Simulation summary

rhombohedral ScLiS2 [#160] by PBEsol => lowest Γ-point phonon frequency excluding acoustic modes (imaginary reported as negative) 134.6 cm^-1, mean clamped-ion dielectric constant 6.199, direction-averaged n(0) 2.490, optical anisotropy Δn (n_e − n_o) -0.513
cubic Mg2NiPd [#225], cell parameters taken from Mg2NiCu by LDA => lowest Γ-point phonon frequency excluding acoustic modes (imaginary reported as negative) 141.5 cm^-1
tetragonal Nb2Ti2GeSi [#99] by PBEsol => lowest Γ-point phonon frequency excluding acoustic modes (imaginary reported as negative) 111.5 cm^-1
Ni3SnN [Pm-3m], +1.5% biaxial strain in the (111) plane by r²SCAN => lowest Γ-point phonon frequency excluding acoustic modes (imaginary reported as negative) -66.54 cm^-1
tetragonal Au2ZnGeS4 [#121] by r²SCAN => lowest Γ-point phonon frequency excluding acoustic modes (imaginary reported as negative) -57.36 cm^-1
Hg2GeTe4 [I-4], +1.12% shear strain between [001] and [100] by r²SCAN => lowest Γ-point phonon frequency excluding acoustic modes (imaginary reported as negative) 32.30 cm^-1
CuPN2 [I-42d], +0.75% uniaxial strain along [110] by r²SCAN => lowest Γ-point phonon frequency excluding acoustic modes (imaginary reported as negative) 118.5 cm^-1, isotropic average of the lattice thermal conductivity tensor at 300 K 15.18 W/(m·K), basal-plane (⊥ c) lattice thermal conductivity at T = 300 K 14.39 W/(m·K), κ_L along the c axis at 300 K 16.74 W/(m·K), orientation-averaged phonon thermal conductivity at 300 K for isotopically pure material 15.23 W/(m·K)
rhombohedral Cd2STe [#166], at 2 GPa by rVV10 => lowest Γ-point phonon frequency excluding acoustic modes (imaginary reported as negative) 62.19 cm^-1
AgCd2InO4 [I-42m] by SevenNet-0+D3(BJ) (machine-learned potential) => lowest Γ-point phonon frequency excluding acoustic modes (imaginary reported as negative) 42.93 cm^-1
monoclinic silver carbonate by CAM-B3LYP (remark: doubtful: it relaxed to a cell whose proportions differ from the given one's by over 8%) => lowest Γ-point phonon frequency excluding acoustic modes (imaginary reported as negative) 21.53 cm^-1
cubic BaSrCoNiO6 [#216] by PBEsol => lowest Γ-point phonon frequency excluding acoustic modes (imaginary reported as negative) -72.09 cm^-1
tetragonal Sc2RhSn [#123] by PBEsol => lowest Γ-point phonon frequency excluding acoustic modes (imaginary reported as negative) 81.92 cm^-1
tetragonal RuNi3 [#139] by HSE06 (remark: doubtful: the cells may be in different spin or electronic states, so their differences needn't come from the stated change) => lowest Γ-point phonon frequency excluding acoustic modes (imaginary reported as negative) 189.8 cm^-1
tetragonal In2Ga2BAs5 [#119] by r²SCAN => lowest Γ-point phonon frequency excluding acoustic modes (imaginary reported as negative) 46.32 cm^-1
trigonal HfSn2S6 [#164] by rev-vdW-DF2 => lowest Γ-point phonon frequency excluding acoustic modes (imaginary reported as negative) 25.54 cm^-1
HgTe [P3221], +2.4% shear strain between [11-20] and [0001] by HSE06 => lowest Γ-point phonon frequency excluding acoustic modes (imaginary reported as negative) 16.28 cm^-1